Calculated properties

formula & space group & system & functional & remark & result \\
\hline
amorphous indium zinc oxide with an atomic In:Zn ratio of 1:3 & - & O atom (bonded to 1 In and 3 Zn at 1.94 to 2.10 Å), defect-free, melt-quenched sample 5 & LAK on r2SCAN geometries & such values missed their lab check; a learned potential made the glass & ¹⁷O C_Q 1.09 MHz \\
planar-constrained layered-hexagonal Al0.75Sc0.25N with charge-balancing vacancies at 2.08% of cation sites and 2.08% of N sites & - & stress-free, Al35Sc12N47 SQS supercell, one configuration & PBEsol & the same calculation in HSE06 missed its lab check & theoretical bandgap energy (counting any defect levels) 1.30 eV \\
rutile titanium dioxide & P42/mnm, No. 136 & substitutional Os on the Ti site, charge -1, spin 1/2, about C2h symmetry, nucleus: Ti with 6 O at 1.93 to 2.03 Å, 3.58 Å from the atom with the most spin, mean of 4 alike & HSE06 & hardly checked against measurements for such a metal & A_iso(⁴⁷Ti) 0.46 MHz; A_dip(⁴⁷Ti) (A∥ = A_iso + 2A_dip) 0.25 MHz \\
an O vacancy near the interface of HfSiO4 on Si(001) & - & 2.7 Å into the amorphous HfSiO4 from interface 1, the upper (001) face of Si against HfSiO4, at a site bonded to 2 Hf + 1 Si, Fermi level at the VBM of Si, against O2 molecules & HISS & one site in one model; includes a wider rearrangement of the stack; not converged with the cell's size; a lower structure may be missing; not checked against measurements & ΔEf, charge state +2 4.72 eV \\
cubic yttrium oxide & Ia-3, No. 206 & substitutional vanadium on the Y site, charge-state-specific ground-state geometry & HSE06 & the supercell may bias an open shell's anisotropy; not checked against measurements & dE_f/dε_∥ ((001) biaxial strain, tension positive, charge state -1, EF = E_VBM) 45 meV/%; minimum ∂E_form/∂ε over orientations, uniaxial tension along [110] with lateral relaxation, charge state -1, Fermi level at Ev 6 meV/%; max. dE_f/dε over orientations (uniaxial stress ∥ [110], tensile ε > 0, q = -1, EF = E_VBM) 30 meV/% \\
Si(001)-(2×1):Cl surface & - & band of the Ge-Si stretch of Si bonded to three Cl and Ge (mixed with the symmetric Si-Cl stretch of Cl bonded to Si; skeletal bend at Si bonded to three Cl and Ge; one mode per cell) at the reacting site after the step SiCl2(g) + Cl* → SiCl3* (at a surface Ge atom next to Si), cell covering 2.4 square nanometres & rev-vdW-DF2 & the product may have lower forms & harmonic vibrational wavenumber ν̃ 310 1/cm \\
SiH3CH3* → CH3* + SiH3* on CO-precovered (3.4 nm⁻²) Co/Si-terminated CoSi(100) & - & 1.17 nm² of surface per periodic cell & rev-vdW-DF2 & - & dTS(C-Si), breaking bond 2.38 Å; magnitude of the TS imaginary frequency with the slab atoms held fixed 405 1/cm; q_ads(TS), net Bader charge 0.03 e; ZPE correction to the forward barrier -0.05 eV \\
β-ZrF4(100) with one added ZrF4 unit & - & reaction Zr(acnac)* + 3 F* → ZrF3(acnac)(g) (acnac = 4-iminopent-2-en-2-olate) at the added Zr atom (originally bonded to 6 F), 1.54 nm² cell & r2SCAN+rVV10 & not checked against measurements & etch product desorption energy 2.64 eV \\
the reaction SiBrCH3* → CH3* + SiBr* on Si-terminated Mo5Si3(110) & - & - & optB88-vdW//rev-vdW-DF2 & not checked against measurements & reaction energy with each species adsorbed separately 0.36 eV \\
amorphous Ga2O3 & - & O atom (bonded to 3 Ga at 1.88 to 1.95 Å), defect-free, melt-quenched sample 8 & r2SCAN with semicore states & such values missed their lab check; a learned potential made the glass & ¹⁷O C_Q 4.86 MHz \\
gaseous AlH3(NHMe2) & - & name: (dimethylamine)trihydridoaluminium & G0W0@ωB97X-D3(BJ)//ωB97X-D3(BJ) & not checked against measurements & IE of occupied level 8, numbered from the top with degenerate levels merged 18.3 eV; IE of occupied level 9, numbered from the top with degenerate levels merged 22.4 eV; IE of occupied level 10, numbered from the top with degenerate levels merged 24.2 eV; IE of occupied level 11, numbered from the top with degenerate levels merged 30.0 eV \\
tetragonal tantalum phosphide & I41md, No. 109 & freestanding [110]-oriented nanowire, 1.57 nm in diameter,, wire stoichiometry Ta29P29, 58 atoms in the 1D unit cell & RPBE on rescaled r2SCAN geometries & this method missed its lab check on elements' work functions; partly reconstructed from the ideal cut & electron work function 4.07 eV \\
an As vacancy near the interface of HfO2 on In-terminated InAs(001) & - & 5.0 Å into the InAs from interface 1, the upper cation-terminated (001) face of InAs against HfO2, at a site bonded to 4 In & TASK & one site in one model; one charge is only metastable; the defect moves or rebonds away from this site; not converged with the cell's size; the same calculation in HSE06 missed its lab check & energy of the -1/-3 transition level relative to the valence-band edge of InAs 1.11 eV; energy of the -2/-3 transition level relative to the valence-band edge of InAs 1.01 eV \\
carbon-doped AlSb (F-43m) with a dopant concentration of 5.4×10²⁰ atoms/cm³ (3.12% of the antimony replaced) & - & non-SOC calculation, ordered array of charge-neutral dopants, undoped r2SCAN+rVV10 cell parameters & LAK on r2SCAN geometries & not checked against measurements & Fermi level position below the valence band maximum 0.149 eV \\
aluminum nitride & - & native N interstitial complexed with a H interstitial defect, charge +1, C1 symmetry, atom: the defect's N, with 1 H, 1 N and 2 Al as neighbours & r2SCAN & - & highest local vibrational mode (LVM) frequency with only this atom allowed to move 996 1/cm; Einstein-oscillator wavenumber ν̃_E for one atom vibrating along its second-stiffest axis in an otherwise rigid lattice 883 1/cm; single-atom vibrational frequency in the softest direction with all other atoms frozen 636 1/cm \\
O interstitial near the Al2O3/4H-SiC(0001) interface & - & d = 5.2 Å into a-Al2O3, interface 2 (4H-SiC C face, (000-1)), 2Al bonded at charge 0, 3Al bonded at charge -2 & HISS & one site in one model; the defect moves or rebonds away from this site; its depth differs with its charge; the same calculation in HSE06 missed its lab check & (0/-2) charge transition level above the VBM of 4H-SiC 0.52 eV \\
MgZn7Se8 & F-43m & La on Zn's site, an ordered alloy, on the 4b site with 4 Se neighbours at a mean 2.47 Å, in the growth that favours it most, with chemical potentials relative to the elements of -3.31 eV for La and -0.01 eV for Zn & r2SCAN with HSE06 band edges & not converged with the cell's size; not checked against measurements & E_form at the VBM (q = +1) 0.17 eV; E_form at the VBM (q = -1) 5.82 eV; ΔHf (EF = E_VBM + Eg/2) 1.42 eV \\
cleavage of the Al–P bond by H3PO4 in water for the AlCl2(H2O)-PH2 cluster model of AlP & - & 1 M etchant, 3 more waters treated explicitly, bond from the metal to the incoming group forms first & ωB97M-V/SMD//B3LYP-D4 & this method missed its lab check; includes the metal's uptake of water; the metal may hold too few waters & electronic energy of the pre-reaction complex with respect to the separated reactants -57.7 kJ/mol; ΔE_elec(TS1), H transfer, referenced to separated reactants -51.0 kJ/mol; electronic energy of the first intermediate relative to the separated reactants (with the bond whole and no new group other than water on the metal) -145.5 kJ/mol; electronic energy, with respect to the isolated reactants, of the second intermediate with the bond unbroken and a new group other than H2O bound to the metal centre -119.2 kJ/mol; relative electronic energy of TS3 (H transfer, separated reactants set to zero) -116.0 kJ/mol; INT3 ΔEel vs. isolated reactants (bond intact, new non-water group bound to the metal) -172.0 kJ/mol \\
a shorted capacitor of wurtzite Ga0.67Sc0.33N (0001) between Rh-ended RhAl(001) electrodes & - & 8 cation planes thick, ordered alloy with zigzag chains of the rarer cation, CsCl-type RhAl strained to fit the film, abrupt single-domain model & r2SCAN+rVV10 & not checked against measurements & minimum principal strain of the electrode matched to the film (tensile positive) -3.8 %; upper principal value of the electrode's lattice-mismatch strain when fitted to the film (positive if stretched) 0.0 % \\
inverse spinel zinc orthostannate & P4122, No. 91 & substitutional Sc on the Zn site, Wyckoff 4a site, 6-fold coordinated by O, mean neighbour distance 2.13 Å & HSE06 + a hydrogenic model with r2SCAN's band mass & less sure for a partly filled d or f shell; the host's gap may be too narrow; this method missed its lab check & (1+/0) CTL above the VBM 3.28 eV; (1+/0) CTL below the CBM 0.03 eV \\
bare rutile SnO2(110) & - & ordered monolayer of the thiol C12H10S (R-SH → RS* + H*, R = biphenyl-4-yl, H* on a surface anion), 3.11 molecules per nm², 2 per cell & r2SCAN+rVV10 on rev-vdW-DF2 geometries & this kind of calculation missed its lab check; sensitive to the slab's thickness; such changes were mostly too negative & ΔΦ (vacuum level shift, no band bending) -1.21 eV \\
amorphous In-Ga-Zn-O (In:Ga:Zn = 4:2:3) & - & O atom (bonded to 3 In and 1 Zn; 2.58 Å from the defect) at an O vacancy holding one H (charge -1; as H on metal; the missing O was bonded to 1 In, 1 Ga and 2 Zn; nearest metals Zn at 1.6 Å, Ga at 1.7 Å, Zn at 2.0 Å, In at 2.6 Å and Zn at 3.2 Å) & LAK on r2SCAN geometries & such values missed their lab check; a learned potential made the glass; it may ionize in a larger cell; metals trap two of the electrons, and in HSE06 such forms are almost never as stable as charge +1 & ¹⁷O C_Q -2.42 MHz \\
a bilayer of α-In2Se3-type Al2Te3 (fourfold side down) on α-In2Se3-type Al2Te3 (fourfold side up) in AcBbA BcCaB stacking & - & sites lettered from the bottom, anions in capitals & HSE06 on r2SCAN+rVV10 geometries & not checked against measurements & theoretical bandgap energy 1.34 eV \\
subsurface interstitial N under the Ni/Si-terminated NiSi(010) surface & - & axes b < a < c, the most weakly bound atom of an adsorbed layer of 10.4 N atoms/nm² (6 per cell), with the others left on the surface, most stable site up to 2.15 Å deep & rev-vdW-DF2 & this method missed its lab check on pure metals; a host atom moved far off its site; metastable, as a structure with a displaced host atom lies lower & ΔE relative to on-surface N 0.65 eV \\
reaction in which Br2 in water oxidizes the germanium–tellurium bond of the GeTe model cluster GeH2(OH)-TeGeH3 & - & extra explicit H2O: 3, etchant: 1 mol/L, reaction type: multistep oxidation & ωB97M-V/SMD//B3LYP-D4 & this method missed its lab check & Gibbs free energy barrier at 25 °C (largest rise from the reactants or any preceding minimum) 28.0 kJ/mol; log10 of the Eyring rate constant per bond (s⁻¹) at 25 °C and 1 M etchant 7.9; log_10 of the per-bond second-order Eyring rate constant (M⁻¹ s⁻¹) at 25 °C in the dilute limit 7.9 \\
polar orthorhombic (Pca21) HfO2 with N on 3.12% of the anion sites and compensating vacancies on 1.56% of the O sites & - & (111) film at -2% biaxial strain, Hf32O61N2 cell, uniform polarization reversal through the tetragonal structure & PBEsol & the same calculation in r2SCAN+rVV10 missed its lab check; the tetragonal structure is distorted; real films switch at far lower fields & intrinsic switching field from the maximum slope of the energy path, forward 13.9 MV/cm; intrinsic switching field from the maximum slope of the energy path, backward 9.0 MV/cm \\
m-zirconia & - & F interstitial defect complexed with substitutional Ge on the Zr site, charge 0, spin 1/2, about C1 symmetry, nucleus: F with 3 Zr at 2.15 to 2.64 Å and 3 O at 2.40 to 2.46 Å, part of the defect, 2.4 Å from the atom with the most spin & r2SCAN on HSE06 geometries & a lower, rearranged state exists & site spin magnetisation (Voronoi-cell integration) 0.000 electrons \\
θ-Al2O3 & C2/m & Mg on Al's site, charge 0, spin 1/2, on the Al site with 6 O at a mean 1.93 Å, about C1 symmetry, nucleus: Mg with 6 O at 1.96 to 2.12 Å, part of the defect, 2.12 Å from the atom with the most spin & HSE06 & HSE06, which gave the structure, may spread the hole too far & ²⁵Mg nuclear quadrupole coupling constant 7.79 MHz; ηQ 0.67; site spin magnetisation (Voronoi-cell integration) -0.004 electrons; atomic s spin population ρs (PAW sphere) -0.001 electrons; p contribution to the site's PAW-sphere spin magnetisation -0.001 electrons; Nd↑ − Nd↓ in the atom's PAW sphere -0.001 electrons \\
gas-phase ligand exchange Cu(acac)2 + Si2H6 → CuH(acac) + CH3C(O)CHC(CH3)OSiH2SiH3 & - & acac: acetylacetonate & ωB97X-D3(BJ) & - & Cu–O interatomic distance for the bond that reacts in the first reactant 1.92 Å; Mayer bond index for the Cu-O bond that reacts in the first reactant 1.16; Hirshfeld partial charge on the Cu atom of the first reactant 0.65 e; length of the reacting Si–H bond in the second reactant 1.49 Å; Mayer bond order of the second reactant's reacting silicon–hydrogen bond 0.95; q(Si) (Hirshfeld, reacting atom of reactant 2) 0.2 e \\
Gd-doped, O-deficient tetragonal Hf0.25Zr0.75O2 (P42/nmc) with Gd on 6.25% of cation sites and compensating vacancies on 1.56% of O sites & - & stress-free, Zr23Hf7Gd2O63 SQS supercell, one configuration & LDA & not checked against measurements & mean optical dielectric constant 5.44 \\
loss of CO from adsorbed Co(CO)4, giving Co(CO)3* and CO*, on Si-terminated CoSi2(111) already carrying 2.7 N(CH3)2 per nm² & - & 1.12 nm² of surface per periodic cell & harmonic transition-state theory on RPBE//rev-vdW-DF2 & may be too fast, as any rise to the separated fragments isn't counted & log10 of the forward rate constant in s⁻¹ at 200 °C 8.2; log10 of the forward rate constant in s⁻¹ at 300 °C 9.0; log10 of the forward rate constant in s⁻¹ at 400 °C 9.5; log10 γ (reaction probability per gas-phase collision with the surface, no blocking by the layer, 300 °C) -11.1 \\
4H-SiC & P63mc & Pd on Si's site, 4H polytype, charge +1, spin 1/2, on the hexagonal site of Si, about C3v symmetry, nucleus: Si with 4 C at 1.88 to 1.89 Å, 4.63 Å from the atom with the most spin, mean of 3 alike & DD-PBE0 on HSE06 geometries & - & site spin magnetisation (Voronoi-cell integration) 0.004 electrons \\